Calculated properties

Within r²SCAN ΔSCF on r²SCAN+rVV10 geometries, a C atom (in a molecule with no bond to the surface; bonded to 3 H and C; one of 2 alike) of intact adsorbed Hf(MeCp)2Me(OMe) on a-SiO2 (4.1 Si-CH3/nm²) (θ = 0.69 nm⁻²) (remark: not checked against measurements; one small patch, and a learned potential made the glass) is found to have a core-level C 1s binding-energy shift (relative to C bonded to 3 H and C in gaseous Hf(MeCp)2Me(OMe)) of -1.17 eV and a final-state (screening) part of the C 1s shift (relative to C bonded to 3 H and C in gaseous Hf(MeCp)2Me(OMe)) of -0.77 eV.

A C atom (in a molecule with no bond to the surface; bonded to 3 H and Pt; one of 3 alike) of intact adsorbed Pt(MeCp)Me3 on hydroxyl-covered (0001) face of alpha-Al2O3 bearing 15.3 bridged OH groups per square nanometre (θ = 0.73 nm⁻²) was studied in HSE06 ΔSCF on r²SCAN+rVV10 geometries (remark: not checked against measurements), where its core-level C 1s binding-energy shift (relative to C bonded to 3 H and Pt in gaseous Pt(MeCp)Me3) equals -0.66 eV.

A C atom (bonded to 3 H and N; one of 8 alike) of intact adsorbed Zr(NMe2)4 on Si(100)-(2×1):H,NH2 with one of each on every dimer and all NH2 along the same edge of the row (θ = 0.85 nm⁻²) was studied in r²SCAN ΔSCF on r²SCAN+rVV10 geometries (remark: not checked against measurements), where its C 1s core-level shift (CLS) vs. gas-phase Zr(NMe2)4 C bonded to 3 H and N, mean of 8 alike atoms equals -1.18 eV, its initial-state part of the C 1s shift (relative to C bonded to 3 H and N in gaseous Zr(NMe2)4, a mean over 8 such atoms) equals -0.21 eV and its relaxation (final-state) contribution to the C 1s core-level shift relative to C bonded to 3 H and N in gaseous Zr[N(CH3)2]4, mean over 8 such atoms equals -0.97 eV.

A C atom (in C2H5Al; bonded to 2 H, C and Al) of the adsorbed product of the step O-H* + O-AlEt2* → (O)2AlEt* + C2H6 (earlier: AlEt3 monomer binds at O-H and loses Et as C2H6) on hydroxylated hexagonal La2O3(0001) (10.0 OH/nm²) (θ = 0.83 nm⁻²) was studied in r²SCAN ΔSCF on r²SCAN+rVV10 geometries (remark: not checked against measurements; one of several forms of this termination; the surface is metastable, as it has a lower form; the product may have lower forms; a little less sure, as it converged slowly), where its ΔBE(C 1s) vs. C bonded to 2 H, C and Al in AlEt3(g) equals -2.09 eV and its final-state term of the C 1s CLS (total minus initial-state part) relative to C bonded to 2 H, C and Al in gaseous AlEt3 equals -0.80 eV.

Within HSE06 ΔSCF on r²SCAN+rVV10 geometries, a C atom (bonded to 3 H and Hf) of intact adsorbed HfCp2Me2 on hydroxylated m-HfO2(-111) with terminal and bridging OH coverages of 2.3 and 2.3 nm⁻² (θ = 0.76 nm⁻²) (remark: not checked against measurements) is found to have a core-level C 1s binding-energy shift (relative to C bonded to 3 H and Hf in gaseous HfCp2Me2) of -0.12 eV.

Within r²SCAN ΔSCF on r²SCAN+rVV10 geometries, a C atom (in C3H7Cl2Si; bonded to 2 H, C and Si) of reacted Si(nPr)Cl3 (split into C3H7Cl2Si (on Cu and O) and Cl (on Cu)) on bare, unpassivated (111) Cu2O (θ = 0.81 nm⁻²) (remark: not checked against measurements; another termination may be more stable; the surface is metastable, as it has a lower form; includes a rearrangement of the slab; other products may be lower) is found to have a core-level C 1s binding-energy shift (relative to C bonded to 2 H, C and Si in gaseous Si(nPr)Cl3) of -0.59 eV, an initial-state part of the C 1s shift (relative to C bonded to 2 H, C and Si in gaseous Si(nPr)Cl3) of 0.71 eV and a final-state (screening) part of the C 1s shift (relative to C bonded to 2 H, C and Si in gaseous Si(nPr)Cl3) of -1.30 eV.

Within HSE06 ΔSCF on r²SCAN+rVV10 geometries, a C atom (in C8H21N2Sn; bonded to 3 H and N; one of 4 alike) of the adsorbed product of the step O-H* + Sn(tBu)(NMe2)3 → O-Sn(tBu)(NMe2)2* + HNMe2 on hydroxylated wurtzite ZnO(0001) (5.6 bridging OH/nm²) (θ = 0.92 nm⁻²) (remark: not checked against measurements; the slab has an unscreened polarization field; the product may have lower forms) is found to have a core-level C 1s binding-energy shift (relative to C bonded to 3 H and N in gaseous Sn(tBu)(NMe2)3) of -2.34 eV.

A C atom (bonded to 3 H and C) of gaseous iodoethane (EtI) (single molecule in vacuum) was studied in all-electron r²SCAN ΔSCF on r²SCAN+rVV10 geometries, where its C 1s XPS peak shift in binding energy, referenced to C with 4 bonded H neighbours in CH4 vapour equals 0.27 eV.

Within r²SCAN ΔSCF on r²SCAN+rVV10 geometries, a C atom (bonded to 3 H and C; one of 3 alike) of intact adsorbed NEt3 on hydroxylated monoclinic ZrO2(-111), with 4.5 bridging OH per nm² (coverage 0.75 per nm²) (remark: not checked against measurements) is found to have a core-level C 1s binding-energy shift (relative to C bonded to 3 H and C in gaseous NEt3) of -0.36 eV, an initial-state part of the C 1s shift (relative to C bonded to 3 H and C in gaseous NEt3) of 0.62 eV and a final-state (screening) part of the C 1s shift (relative to C bonded to 3 H and C in gaseous NEt3) of -0.98 eV.

Within RPBE ΔSCF on r²SCAN+rVV10 geometries, a C atom (in C8H10O2Ru; bonded to 3 C and Ru; one of 2 alike) of the adsorbed product of the step Ru(dmbd)(CO)3 → Ru(dmbd)(CO)2* + CO* (dmbd = 2,3-dimethylbutadiene) on bare W(110) surface (θ = 0.88 nm⁻²) (remark: not checked against measurements; the product may have lower forms; a charge-transfer final state, so the main line may lie higher) is found to have a core-level C 1s binding-energy shift (relative to C bonded to 3 C and Ru in gaseous Ru(dmbd)(CO)3, after adding the adsorbate-free surface's work function) of -1.49 eV.

A C atom (bonded to H, C and N; the lower in binding energy of 2 such) of gaseous imidazole (isolated molecule) was studied in CCSD(T) with a fixed core hole on r²SCAN+rVV10 geometries, where its C 1s XPS peak shift in binding energy, referenced to C with 4 bonded H neighbours in CH4 vapour equals -0.01 eV.

Within HSE06 ΔSCF on r²SCAN+rVV10 geometries, a C atom (bonded to 3 H and Al; one of 3 alike) of intact adsorbed AlMe3 on β-Si3N4(0001) with 6.0 F and 6.0 NH per nm² (θ = 0.67 nm⁻²) (remark: not checked against measurements; at best metastable, as a reacted form is lower) is found to have a C 1s XPS chemical shift vs. gas-phase Al(CH3)3 (its C bonded to 3 H and Al) of -1.31 eV.